First-principles data

Crystal & Symmetry & System & Theory & Remark & Result \\
\hline
CoSi & P63/mmc & - & DFT (PBE) & - & density of states within about 0.2 eV of the Fermi level 0.882 states/eV per atom; energy relative to the P213 structure 690.3 meV/atom \\
Ti₂GeO & Cmmm & in the unit cell of Ti₂SnO & TPSS & - & density of states within about 0.2 eV of the Fermi level 0.381 states/eV per atom; mean Fermi velocity 3.555 10⁵ m/s \\
TlRbYb₂S₂Se₂ & R3m & biaxially strained by -1.2% in the (0001) plane & r2SCAN meta-GGA & doubtful & density of states within about 0.2 eV of the Fermi level 1.493 states/eV per atom \\
Al₂NiCo & P2₁ & - & AM05 & - & density of states within about 0.2 eV of the Fermi level 0.764 states/eV per atom \\
TiGeSi & C2/c & +0.8% biaxial strain in the (001) plane & DFT (PBEsol) & - & density of states within about 0.2 eV of the Fermi level 0.358 states/eV per atom; energy relative to the unstrained cell 1.348 meV/atom; mean in-plane stress, positive in tension 2.383 GPa \\
NiC3P4 & I-42m & at 4 GPa & rev-vdW-DF2 & doubtful & density of states within about 0.2 eV of the Fermi level 0.030 states/eV per atom \\
MoTiGe₂ & P6̄m2 & +2.4% (0001) biaxial strain, out-of-plane dimension fixed & rSCAN & - & density of states within about 0.2 eV of the Fermi level 0.639 states/eV per atom; mean Fermi velocity 3.651 10⁵ m/s \\
hcp Pd & P63/mmc & - & r2SCAN meta-GGA & - & density of states within about 0.2 eV of the Fermi level 2.309 states/eV per atom \\
PbSnBa₂O₆ & P4/mmm & biaxially strained by -3% in the (100) plane & PBE+D3(BJ) & doubtful & density of states within about 0.2 eV of the Fermi level 0.013 states/eV per atom \\
LiZnB2 & P-6m2 & - & DFT (PBE) & - & density of states within about 0.2 eV of the Fermi level 0.154 states/eV per atom; mean Fermi velocity 10.40 10⁵ m/s \\
IrCoNi2Al4 & Pmmm & - & DFT (PBEsol) & - & density of states within about 0.2 eV of the Fermi level 0.448 states/eV per atom \\
CdCu & Pm3̄m & biaxially strained by +1% in the (001) plane & optB88-vdW & - & density of states within about 0.2 eV of the Fermi level 0.265 states/eV per atom; mean Fermi velocity 14.19 10⁵ m/s; mean in-plane stress, positive in tension 0.659 GPa \\